| Compound | Case | Theory | Remark | Log10 of the reaction probability per collision from the gas (300 °C, if the layer doesn't block it) |
|---|---|---|---|---|
| Ru(acac)2(CO)2* → Ru(CH3C(O)CHC(CH2)O)(acac)(CO)2* + H* on Ru(0001)/NH (3.8 NH per nm²) | 1.59 nm² cell, acac: acetylacetonate | harmonic transition-state theory on RPBE//rev-vdW-DF2 | any barrier to entering the layer is left out; may be too fast, as any rise to the separated fragments isn't counted | -19.2 |
| the reaction (CH3)2NNH2* → N(CH3)2* + NH2* on Mo(110) precovered with 10.7 NH per nm² | 1.12 nm² cell | harmonic transition-state theory on optB88-vdW//rev-vdW-DF2 | the same calculation in rev-vdW-DF2 missed its lab check on clean surfaces' barriers; any barrier to entering the layer is left out; may be too fast, as any rise to the separated fragments isn't counted; further bonds break past the saddle | -3.3 |
| the reaction AlH3(N(CH3)3)* → AlH3* + N(CH3)3* on Al/Ir-terminated IrAl(110) precovered with 2.9 PF3 per nm² | 1.02 nm² cell | harmonic transition-state theory on optB88-vdW//rev-vdW-DF2 | the same calculation in rev-vdW-DF2 missed its lab check on clean surfaces' barriers; only an estimate, as no saddle converged; may be too fast, as any rise to the separated fragments isn't counted | 0.0 |
| Al(C2H5)3* → Al(C2H5)2* + C2H5* step on a mixed Al/Rh-terminated RhAl(110) slab carrying 4.0 co-adsorbed C2H5 per nm² beforehand | cell cross-section 1.01 nm^2 | harmonic transition-state theory on rev-vdW-DF2 | this method missed its lab check on clean surfaces' barriers; the barrier may be too high, as the path starts above the reactants' lowest state; the layer rearranges into a higher form than its reference, and a lower one may exist; the saddle is mainly another motion than the bond's breaking; may be too fast, as any rise to the separated fragments isn't counted | -5.1 |